Calculated properties

[HISS] an O vacancy with added H and F near the interface of amorphous SiO2 on amorphous InGaZnO4, 1.3 Å into the amorphous InGaZnO4 from interface 1 (remark: one site in one model; not checked against measurements): binding energy (positive if bound) relative to a free H atom and a free F atom (Fermi level at the CBM of amorphous InGaZnO4) = 7.69 eV